* C (Fd-3m), Ge on C's site next to a vacancy of C, net spin 1 μB at charge +1 and 2 μB at charge 0: HSE (remark: such values missed their lab check) relaxation energy in charge state +1, from the equilibrium geometry of charge state 0 0.06 eV, HR factor, q = +1, starting at the q = 0 geometry 0.56, ħω_eff, charge state q = +1, along the +1/0 configuration coordinate 114 meV, relaxation energy in charge state 0, from the equilibrium geometry of charge state +1 0.07 eV, HR factor, q = 0, starting at the q = +1 geometry 0.56, ħω_eff, charge state q = 0, along the +1/0 configuration coordinate 118 meV
* alpha-quartz silicon dioxide (P3221), substitutional Mg impurity at the Si site next to an O vacancy (Mg_Si–V_O), charge -1, spin 1/2, about C1 symmetry, nucleus: O with 1 Si at 1.56 Å and 1 Mg at 1.84 Å, 3.38 Å from the atom with the most spin: DD-PBE0 on HSE06 geometries ¹⁷O A_iso -13.6 MHz, uniaxial hyperfine constant b of the oxygen-17 nucleus (A∥ = a + 2b) -2.73 MHz, oxygen-17 quadrupole coupling constant (QCC) -2.66 MHz, Voronoi spin population of the atom 0.019 electrons
* interstitial O in amorphous InGaZnO4 of low density (5.24 g/cm³), at a site where it rests at charge 0 as a peroxide ion, with O bonded to Ga at 1.93 Å, In at 2.28 Å, and O bonded to Zn at 1.96 Å, In at 2.22 Å: HSE (remark: a learned potential made the glass; not checked against measurements, and a related check on crystals missed; a single hole may be bound too weakly; one site in one model; a lower form of another sort isn't counted) (0/-) defect level below the bottom of the conduction band 0.55 eV, (-/2-) defect level below the bottom of the conduction band 1.20 eV, (0/-) defect level above the top of the valence band 1.87 eV, (-/2-) defect level above the top of the valence band 1.21 eV
* SF6 adsorption on OH- and H-covered Si(100)-2×1, one OH and one H per dimer, all OH on the same side of the row, coverage 0.85 per nm², reacted: split into SF4 (unbound) and 2 × F (on Si), 2 S-F bonds opened: r2SCAN+rVV10 (remark: not checked against measurements; other products may be lower) reactive chemisorption energy, gas-phase reference (negative = exothermic) -3.87 eV
* As_Cu defect 1.0 Å beneath the Al-terminated (001) surface of θ-CuAl2, structural relaxation displaces arsenic from the site: RPBE on rescaled rev-vdW-DF2 geometries (remark: the same calculation in rev-vdW-DF2 missed its lab check on pure metals) E_form(As_Cu) with respect to AsH3(g) − 3/2 H2(g) and solid Cu -0.73 eV, segregation energy E_seg with respect to the same type of site at a depth of 3.5 Å (negative if this site is favoured) -1.74 eV
* pristine TiN (100) facet, surface Ti atom (bonded to 5 N, and to O of the adsorbate; 0.1 Å below the adsorbate-free surface's top heavy atom; one of 2 alike) beside intact adsorbed hexafluoroacetylacetone (enol), adsorption density 0.86 nm⁻²: PBEsol ΔSCF on r2SCAN+rVV10 geometries (remark: its lab check passed, but had no case like this; at best metastable, as a reacted form is lower) Ti 2p3/2 CLS relative to the substrate component 0.22 eV
* 5-atom Mo cluster on the Cu(111) surface, most stable horizontal arrangement: r2SCAN+rVV10 d_min(Mo-Mo) in the cluster 2.12 Å, minimum distance to surface Cu atoms 2.55 Å, cluster net charge from Bader analysis 1.03 e, Hirshfeld-partitioned net spin moment on the supported cluster 0.6 Bohr magnetons, energy to detach the cluster from the support with its shape held frozen (positive if bound) 10.60 eV
* amorphous Si3N4 with 4.3 NH2 and 4.3 NH per 100 Å² of surface, reaction N-[C3H7Cl2Si]* + HfCp(NMe2)3 → N-Hf(C5H5)(NMe2)2* + [C3H7Cl2Si]NMe2 (HfCp(NMe2)3 = (cyclopentadienyl)tris(dimethylamido)hafnium) at a full inhibitor layer of trichloro(propyl)silane (bound by Si(nPr)Cl3 + H* → SiC3H7Cl2* + HCl; 2.6 per nm²), less one molecule per cell,, 10 Pa gas pressure, 1.16 nm² cell: transition-state theory on rev-vdW-DF2//r2SCAN+rVV10 (remark: not checked against measurements; from a constrained structure, not a true saddle; its edge-sharing tetrahedra may be unusually reactive; one patch of a glass that a learned potential made; the final products' energy is unknown; the slab has a lower form; with estimated vibrations) log10 of the net turnover frequency in s⁻¹ at 150 °C, neglecting competing reactions -46.3, log10 of the net turnover frequency in s⁻¹ at 250 °C, neglecting competing reactions -38.8, log10 of the net turnover frequency in s⁻¹ at 350 °C, neglecting competing reactions -33.6
* NiAl(110) surface, CsCl prototype, beneath a thin Al2O3 film quenched from the melt, surface cell of 93 Å², layer of 48 atoms/nm², ensemble average over 2 samples: LAK + Boltzmann transport (remark: the same calculation in r2SCAN missed its lab check on pure metals; a learned potential made the layer) diffusivity of surface scattering, 1 - p (0 if perfectly specular) 0.663, resistivity size-effect coefficient per surface, Δρ × t, thick-film limit, average over current directions 9.23 μΩ cm nm, surface-scattering contribution to the resistivity–thickness product per surface, thick-film limit, current along [001] 6.00 μΩ cm nm, surface-scattering contribution to the resistivity–thickness product per surface, thick-film limit, current along [1-10] 12.47 μΩ cm nm
* polar o-HfO2 with 6.25% of the cations replaced by Ce, ε = +1% (biaxial), (111) film, Hf30Ce2O64 SQS supercell, uniform P reversal, spacer and polar layers trading places: r2SCAN+rVV10 (remark: not checked against measurements) energy difference between the reversed and initial states at fixed dopant positions 0.0 meV per formula unit, ½ΔP on switching, c-axis component 49.4 μC cm⁻², out-of-plane component of the spontaneous polarization (Ps) 28.5 μC cm⁻²
* Sn in place of one Co atom 0.9 Å below the Co/Si-terminated CoSi(100) surface, Sn relaxes off the site: RPBE on rescaled rev-vdW-DF2 geometries (remark: the same calculation in rev-vdW-DF2 missed its lab check on pure metals) segregation energy E_seg with respect to the same type of site at a depth of 4.3 Å (negative if this site is favoured) -4.21 eV
* adsorbed CH3NCH2 on Si-terminated TaSi2(10-12): rev-vdW-DF2 nearest-neighbour C_ads–Si_surf distance 1.91 Å, nearest-neighbour N_ads–Si_surf distance 1.93 Å, nearest-neighbour N_ads–Ta_surf distance 2.27 Å, longest carbon-hydrogen bond length in the adsorbate 1.11 Å, r(C–N) within the adsorbate 1.48 Å
* alpha-aluminum oxide, substitutional F impurity at the O site next to an Al vacancy (F_O–V_Al), ground-state configuration in each charge state: DD-r2SCAN (remark: the supercell may bias an open shell's anisotropy; not checked against measurements) minimum principal component of the elastic dipole tensor for q = 0 (positive = expansive) 4.2 eV, middle principal value of the elastic dipole tensor Pij at q = 0 (positive = expands the crystal) 6.6 eV, maximum eigenvalue of the elastic dipole tensor Pij for q = 0 (positive = expansive) 8.0 eV
* aqueous conversion of [WO(C4H4O6)(OH)2(H2O)] (distorted octahedral, singlet, ligand bound by 1 alcohol O and 1 carboxyl O, protonated at alcohol O and carboxyl O) to [WO(C4H4O6)(OH)2] (octahedral, singlet, ligand bound by 1 alcohol O, 1 alcohol OH and 1 carboxyl O, protonated at carboxyl O and coordinated alcohol O), balanced by liquid water; ligand, in any protonation state: L-tartrate: LC-ωPBE-D3(BJ)/SMD//B3LYP-D4 with no outer waters (remark: not checked against measurements) change in standard Gibbs free energy at 25 °C 5.2 kJ/mol
* amorphous phase of In-Ga-Zn-O with 3:2:1 cation stoichiometry, In atom (bonded to 6 O; 2.69 Å from the defect) at interstitial H (charge +1; as a hydroxyl; nearest metals In at 2.5 Å, In at 2.7 Å, In at 2.7 Å, In at 2.9 Å and Ga at 2.9 Å): r²SCAN (remark: such values missed their lab check, which had only other elements; a learned potential made the glass) nuclear quadrupole interaction constant C_Q(¹¹⁵In) -132 MHz, electric field gradient asymmetry parameter 0.79
* splitting of a free OsO2F2 molecule into neutral OsO2F and F fragments: ωB97M-V//ωB97X-D3(BJ) (remark: not checked against measurements) BDE at 0 K 3.36 eV
* LaTiGe3 (P63/mmc), after r2SCAN structural relaxation: LAK + Boltzmann transport with a constant mean free path (remark: the same calculation in r2SCAN missed its lab check) Hall carrier concentration nH at 295 K (from the magnitude of the mean RH) 1.24 ×10²² cm⁻³, Hall mobility per nm of mean free path at 295 K 1.54 cm2/V·s
* unsupported 7-cation-layer ZrO2 (011) slab cleaved from the monoclinic P21/c phase, nothing adsorbed on either face: one-shot HSE06 on r2SCAN+rVV10 orbitals and geometries (remark: not checked against measurements; the k-mesh can miss a band edge) E_vac − E_CBM(bulk) at the surface with the higher vacuum level 2.10 eV, χ (bulk CBM, lower-E_vac side) 1.71 eV
* near-interface oxygen vacancy in a-SiO2/a-InGaZnO4, 0.8 Å into the amorphous InGaZnO4 from interface 1, total charge 0, reaction: among the atoms of the O vacancy + H2, a step that breaks Ga-H, In-O, In-O, In-Si and O-H and forms Ga-H, In-O, In-O and Si-H: RPBE (remark: one path at one site in one model; a more direct path may be much lower; not checked against measurements) apparent reaction barrier measured from the isolated neutral site and gaseous H2 1.35 eV
* amorphous phase of In-Ga-Zn-O with 2:1:2 cation stoichiometry, In atom (bonded to 5 O; 3.92 Å from the defect) at an O vacancy holding one H (charge -1; as H on metal; the missing O was bonded to 3 In; nearest metals In at 2.1 Å, In at 2.1 Å, In at 2.2 Å, Ga at 3.3 Å and In at 3.3 Å): LAK on r2SCAN geometries (remark: such values missed their lab check, which had only other elements; a learned potential made the glass; metals trap two of the electrons, and in HSE06 such forms are almost never as stable as charge +1) nuclear quadrupole interaction constant C_Q(¹¹⁵In) 342 MHz
* amorphous phase of In-Ga-Zn-O with 1:1:4 cation stoichiometry, O atom (bonded to 1 Ga and 3 Zn; 3.94 Å from the defect) at interstitial H (charge -1; as H on metal; nearest metals Zn at 1.6 Å, Zn at 1.9 Å, Zn at 2.6 Å, Zn at 2.8 Å and Zn at 2.9 Å): r²SCAN (remark: not checked against measurements; a learned potential made the glass; usually not the lowest form at this charge; includes a lasting rearrangement of the glass; without the cell's charged background, about 0.2 eV higher per unit of positive charge; with the core hole its sign may differ) O 1s BE shift (initial state only) vs. mean O BE of the defect-free film 0.41 eV, initial-state ΔBE(O 1s) vs. the same atom without the defect -0.12 eV
* bare monoclinic HfO2(-111), ordered monolayer of the amine C4H11N (R-NH2 → RNH2*, R = butyl): BEEF-vdW on rev-vdW-DF2 geometries (remark: this kind of calculation missed its lab check) surface density that minimises the energy per molecule, of the two values 2.29 and 4.58 2.29 molecules/nm²
* Cl interstitial in amorphous In-Ga-Zn-O (In:Ga:Zn = 1:3:2), site average, EF at the conduction-band edge, referenced to ½Cl2: HSE (remark: a learned potential made the glass; not checked against measurements) energy required to form the defect in charge state -1 -0.91 eV
* zinc-blende gallium(III) arsenide, K interstitial (K_i): HSE minimum K–Ga interatomic distance in charge state +1 2.69 Å